Computed values

When interstitial H near the interface of SiO2 on the polar faces of 4H-SiC (4.1 Å into the amorphous SiO2 from interface 2, the C face, (000-1), of 4H-SiC against SiO2, bonded to 1 O at charge +1, bonded to 1 Si at charge -1) is calculated with HISS (remark: one site in one model; shallow levels aren't counted), the trap charge state in equilibrium with EF at Ev of 4H-SiC is 1 e and the equilibrium charge state at EF = EC in 4H-SiC is -1 e.